r2SCAN gives AlZr$_{3}$O in Cmcm an ω$_{p}$ of 3.6 eV, an rms Fermi velocity of 0.43 ×10⁶ m/s, a N_↑(E$_{F}$) + N_↓(E$_{F}$) of 0.48 per eV per atom, an electron-phonon coupling strength of 0.41, an electron–phonon transport coupling constant λ$_{tr}$ of 0.45 and a phonon energy at which the cumulative transport electron-phonon coupling reaches half its total of 20 meV.
r2SCAN gives FeSi-type ZrSb an ω$_{p}$ of 3.8 eV, an rms Fermi velocity of 0.54 ×10⁶ m/s, a logarithmic moment ω$_{ln}$ of the Eliashberg function of 16 meV, a coupling-weighted RMS phonon energy of 18 meV, a product λ⟨ω²⟩ of electron-phonon coupling strength and mean-square phonon energy of 95 meV² and a phonon energy at which the cumulative electron-phonon coupling λ(ω) reaches half its total of 17 meV.
PBEsol+SOC gives W2CoB2 in Immm a plasma frequency along the a axis of 4.0 eV, a plasma energy ħω_p in the b direction of 4.6 eV and a Drude plasma energy ħω_p in the c direction of 3.6 eV.
PBEsol+SOC gives AuCuBa$_{2}$ in Pmc2$_{1}$ an ω$_{p}$ of 2.2 eV, an rms Fermi velocity of 0.31 ×10⁶ m/s, a N_↑(E$_{F}$) + N_↓(E$_{F}$) of 0.62 per eV per atom, an electron-phonon coupling strength of 0.31, an electron–phonon transport coupling constant λ$_{tr}$ of 0.31 and a phonon energy at which the cumulative transport electron-phonon coupling reaches half its total of 7.6 meV.
PBEsol+SOC gives Au$_{3}$Rb$_{2}$ in Immm an ω$_{p}$ of 3.9 eV, an rms Fermi velocity of 0.88 ×10⁶ m/s, a N_↑(E$_{F}$) + N_↓(E$_{F}$) of 0.21 per eV per atom, an electron-phonon coupling strength of 0.24, an electron–phonon transport coupling constant λ$_{tr}$ of 0.22 and a phonon energy at which the cumulative transport electron-phonon coupling reaches half its total of 6.8 meV.
PBEsol+SOC gives Pt$_{2}$Nb in Immm a plasma frequency along the a axis of 8.0 eV, a plasma energy ħω_p in the b direction of 5.5 eV and a Drude plasma energy ħω_p in the c direction of 3.3 eV.
r2SCAN predicts that Al$_{5}$Mo in P6$_{3}$22 has an ω$_{p}$ of 3.8 eV, an rms Fermi velocity of 0.72 ×10⁶ m/s, a logarithmic moment ω$_{ln}$ of the Eliashberg function of 29 meV, a coupling-weighted RMS phonon energy of 32 meV, a product λ⟨ω²⟩ of electron-phonon coupling strength and mean-square phonon energy of 170 meV² and a phonon energy at which the cumulative electron-phonon coupling λ(ω) reaches half its total of 30 meV.
r2SCAN predicts that Ta$_{2}$Hf in P6$_{3}$/mmc has an ω$_{p}$ of 3.2 eV, an rms Fermi velocity of 0.22 ×10⁶ m/s, a logarithmic moment ω$_{ln}$ of the Eliashberg function of 9.5 meV, a coupling-weighted RMS phonon energy of 11 meV, a product λ⟨ω²⟩ of electron-phonon coupling strength and mean-square phonon energy of 140 meV² and a phonon energy at which the cumulative electron-phonon coupling λ(ω) reaches half its total of 10 meV.
r2SCAN predicts that tetragonal Mo$_{5}$Si$_{3}$ in I4/mcm has an ω$_{p}$ of 3.4 eV, an rms Fermi velocity of 0.36 ×10⁶ m/s, a N_↑(E$_{F}$) + N_↓(E$_{F}$) of 0.48 per eV per atom, an electron-phonon coupling strength of 0.48, an electron–phonon transport coupling constant λ$_{tr}$ of 0.47 and a phonon energy at which the cumulative transport electron-phonon coupling reaches half its total of 21 meV.
PBEsol+SOC gives TiTa5Ir2 in P-4m2 a plasma frequency along the a axis of 3.6 eV and a Drude plasma energy ħω_p in the c direction of 3.9 eV.
PBEsol+SOC predicts that Bi$_{2}$Zr$_{6}$P in P$\bar{6}$2m has a plasma frequency along the a axis of 1.8 eV and a Drude plasma energy ħω_p in the c direction of 2.8 eV.
PBEsol+SOC gives In$_{4}$PtPdBa$_{2}$ in Amm2 an ω$_{p}$ of 3.7 eV, an rms Fermi velocity of 0.58 ×10⁶ m/s, a logarithmic moment ω$_{ln}$ of the Eliashberg function of 8.6 meV, a coupling-weighted RMS phonon energy of 10 meV, a product λ⟨ω²⟩ of electron-phonon coupling strength and mean-square phonon energy of 35 meV² and a phonon energy at which the cumulative electron-phonon coupling λ(ω) reaches half its total of 8.9 meV.